Ti4NbAl3 in P4/mmm
functional: r²SCAN
reflectance (450 nm): 55 %
reflectance (550 nm): 59 %
reflectance (633 nm): 60 %
reflectance (650 nm): 59 %

ZnPt(NH3)4(C2O4)2·4H2O in Immm
functional: r²SCAN+rVV10
calculated band gap: 3.50 eV